DFT results

1. S4 Ti1 V1 (P3̄m1), aluminum-on-vanadium substitution, (0001)-oriented, in-plane biaxial strain of -2.4%, 1 of 4 sites doped: PBE+D3(BJ) (remark: doubtful) net spin magnetic moment per cell 0.529 μB
2. normal spinel Mg2TiO4 (Fd-3m), neutral Mg-on-Ti antisite, 28-atom cell: DFT (PBE) net spin magnetic moment per cell 2 μB, maximum local spin moment 0.354 μB
3. Ge2 Si1 (C2/m), neutral missing germanium atom (next to 3 Ge and 1 Si), +0.5% equibiaxial strain in (001) ∥ cubic {311}, supercell size: 36 atoms: rSCAN (remark: doubtful) net spin magnetic moment per cell 0.250 μB, maximum local spin moment 0.074 μB
4. rutile NiF2 (P42/mnm), Cr substituting for Ni, 1 in 8: DFT (PBEsol) (remark: not the ground state; doubtful) net spin magnetic moment per cell 16 μB, maximum local spin moment 2.862 μB
5. Cd2 Hg1 S2 Se1 (P3m1), indium-on-cadmium substitution (next to 3 S and 1 Se), 25% In doping: PBEsol+D3(BJ) (remark: doubtful) net spin magnetic moment per cell 0.000 μB, maximum local spin moment 0.000 μB
6. perovskite RbMnF₃, chromium-on-manganese substitution, 1-in-8 replacement: LDA+U net spin magnetic moment per cell 1 μB, maximum local spin moment 4.665 μB
7. Pb1 S1 Sn1 Te1 (R3m), neutral missing tellurium atom, 28-atom host supercell: DFT (PBEsol) (remark: doubtful) net spin magnetic moment per cell 0.350 μB, maximum local spin moment 0.041 μB
8. WMo3Se8 (P-6m2), In substituting for Mo (site 1 of 2), 1 in 9: r2SCAN+D3(BJ) (remark: doubtful: the moment doesn't fit the electron count, so bands are partly filled on this k-mesh) net spin magnetic moment per cell 0.740 μB, maximum local spin moment 0.243 μB
9. LiCrTiO4 (Imma), neutral Cr vacancy, 28-atom cell: DFT (PBEsol) (remark: doubtful: the moment doesn't fit the electron count, so bands are partly filled on this k-mesh) net spin magnetic moment per cell 2.113 μB, maximum local spin moment 1.774 μB
10. InAlSb2 (P3m1), neutral In vacancy (site 1 of 3), 36-atom cell: DFT (PBEsol) (remark: doubtful: the moment doesn't fit the electron count, so bands are partly filled on this k-mesh) net spin magnetic moment per cell 0.529 μB, maximum local spin moment 0.035 μB
11. Ga2 Se3 Te1 Tl2 (P3m1), magnesium-on-thallium substitution (next to 3 Te and 1 Tl), 25% Mg doping: PBE+D4 (remark: doubtful) net spin magnetic moment per cell 0.227 μB, maximum local spin moment 0.077 μB
12. 6H-SiC (P63mc), N substituting for C (site 2 of 3), 1 in 24: HSE06 hybrid DFT (remark: doubtful) net spin magnetic moment per cell 0.500 μB, maximum local spin moment 0.008 μB
13. Hf3ZrS5Se3 (Pm), neutral S vacancy (site 2 of 5), 24-atom cell: DFT-LDA (remark: doubtful: the moment doesn't fit the electron count, so bands are partly filled on this k-mesh) net spin magnetic moment per cell 1.523 μB, maximum local spin moment 0.334 μB
14. Cl1 K1, neutral interstitial potassium, 32-atom host supercell: B3LYP (remark: doubtful) net spin magnetic moment per cell 0.995 μB
15. Li1 Mn1 O2 (P2/c), cobalt-on-manganese substitution, 1-in-8 replacement: DFT (PBEsol) net spin magnetic moment per cell 2.001 μB, maximum local spin moment 3.362 μB
16. In2PAs (R3m), Pb substituting for In (next to 1 As and 3 P), 1 in 14: PBEsol+D3(BJ) (remark: doubtful) net spin magnetic moment per cell 0.221 μB, maximum local spin moment 0.015 μB
17. Ge4 Si1 Sn3 (Cm), neutral missing tin atom (site 3 of 3), 32-atom host supercell: r2SCAN meta-GGA (remark: doubtful) net spin magnetic moment per cell 0.369 μB, maximum local spin moment 0.048 μB
18. Mg4ZnO5 (R-3m), Li substituting for Mg (site 2 of 2), 1 in 16: DFT (PBE) (remark: doubtful) net spin magnetic moment per cell 0.409 μB, maximum local spin moment 0.081 μB
19. α-Si3N4 (P31c), Bi substituting for Si (site 2 of 2), 1 in 12: DFT (PBEsol) (remark: doubtful) net spin magnetic moment per cell 0.500 μB, maximum local spin moment 0.084 μB
20. Ca2 In2 O5 (Ima2), mercury-on-indium substitution (4-fold site), 1-in-8 replacement: DFT (PBE) (remark: doubtful: the moment doesn't fit the electron count, so bands are partly filled on this k-mesh) net spin magnetic moment per cell 0.576 μB, maximum local spin moment 0.069 μB
21. C8 Ge1 Si7 (P3m1), gallium-on-silicon substitution (site 6 of 7), 4.76% Ga doping: MS2 (remark: doubtful) net spin magnetic moment per cell 0.311 μB, maximum local spin moment 0.035 μB
22. rock-salt YN, zirconium-on-yttrium substitution, 25% Zr doping: TPSS (remark: doubtful) net spin magnetic moment per cell 0.184 μB, maximum local spin moment 0.050 μB
23. HgMnO3 (Pm-3m), Ag substituting for Hg, 12.5% Ag: DFT (PBE) net spin magnetic moment per cell 22.96 μB, maximum local spin moment 2.290 μB
24. Ge1 O8 Si2 Sn1 (Pm), aluminum-on-silicon substitution (site 1 of 2), 25% Al doping: WC (remark: doubtful) net spin magnetic moment per cell 0.125 μB, maximum local spin moment 0.022 μB
25. zinc-blende AlP (F-43m), neutral P vacancy, 54-atom cell: HSE06 hybrid DFT (remark: doubtful) net spin magnetic moment per cell 1 μB
26. Hf1 O8 Ti3 (P2/m), fluorine-on-oxygen substitution (site 2 of 4), 12.5% F doping: revPBE net spin magnetic moment per cell 1 μB, maximum local spin moment 0.392 μB
27. Mg3 O4 Zn1 (R3̄m), neutral missing zinc atom, 32-atom host supercell: DFT (PBE) net spin magnetic moment per cell 2 μB, maximum local spin moment 0.261 μB
28. Pt4 S1 Se7, vanadium-on-platinum substitution (site 1 of 3) in a sheet, 1-in-8 replacement: DFT (PBE) net spin magnetic moment per cell 1 μB, maximum local spin moment 0.956 μB
29. molybdomenite (PbSeO₃), gold-on-lead substitution, 1-in-6 replacement: vdW-DF net spin magnetic moment per cell 1 μB, maximum local spin moment 0.452 μB
30. In2CS (R3m), neutral In vacancy (4-fold site), 28-atom cell: DFT-LDA net spin magnetic moment per cell 1.044 μB, maximum local spin moment 0.712 μB
31. Al4P2AsSb (Pm), Se substituting for As, 1 in 4: PBE+rVV10L (remark: doubtful) net spin magnetic moment per cell 0.165 μB, maximum local spin moment 0.015 μB
32. Mg3 S2 Se1 (P3m1), gold-on-magnesium substitution (next to 3 S and 1 Se), 1-in-12 replacement: BLYP (remark: doubtful) net spin magnetic moment per cell 0.960 μB, maximum local spin moment 0.283 μB